Computed values

| compound | symmetry | method | result |
|---|---|---|---|
| AlFe<sub>2</sub> | I4/mmm | DFT (r2SCAN) | Fe 3d PDOS at E<sub>F</sub> (states/eV/Fe atom) 0.42; Al 3p PDOS at E<sub>F</sub> (states/eV/Al atom) 0.20 |
| AsNbO<sub>4</sub> | P-1 | DFT (r2SCAN) | stiffness coefficient c<sub>11</sub> 115 GPa; stiffness coefficient c<sub>12</sub> 25.7 GPa; stiffness coefficient c<sub>13</sub> 29.7 GPa; stiffness coefficient c<sub>22</sub> 129 GPa; stiffness coefficient c<sub>23</sub> 2.0 GPa; stiffness coefficient c<sub>33</sub> 68.2 GPa |
| Au<sub>6</sub>MnSn | C2/m | DFT (r2SCAN) | net spin moment 0.6 μB/atom |
| AlIr<sub>5</sub>Sc<sub>2</sub>Si<sub>2</sub> | P4/mbm | DFT (r2SCAN) | enthalpy of formation -1.0 eV per atom |
| CsLi<sub>2</sub>NbS<sub>4</sub> | I-42m | r2SCAN+rVV10 shifted to the HSE06 gap | ordinary refractive index at 589 nm 2.32; refractive index n in the crystallographic c direction at λ = 589 nm 2.39 |
| C42H30N2O2 | P-1 | r2SCAN+rVV10 | conduction-band density-of-states effective mass 4.5 m_0; effective conduction band density of states (300 K) 2.4e+20 cm^-3; energy offset of the second conduction band from the first 1.58 eV; hole effective mass 7.7 m_0; density-of-states mass m<sub>d</sub>* for holes 5.6 m_0; N<sub>V</sub> (300 K) 3.3e+20 cm^-3 |
| Cu<sub>3</sub>Se<sub>2</sub>TaTe<sub>2</sub> | Cmm2 | r2SCAN+rVV10 | Pugh's ductility index (B/G) 1.56; compressional wave velocity 3.30 km s⁻¹; transverse acoustic velocity 1.94 km s⁻¹; average elastic wave velocity v<sub>m</sub> 2.15 km s⁻¹; θ<sub>D</sub> 222 K; κ<sub>min</sub> 0.48 W/(m K) |
| FInO<sub>4</sub>Se | C2/m | DFT (r2SCAN) | mean atoms-in-molecules (AIM) charge on In 2.18 e; mean atoms-in-molecules (AIM) charge on Se 3.08 e; mean atoms-in-molecules (AIM) charge on O -1.13 e; mean atoms-in-molecules (AIM) charge on F -0.74 e |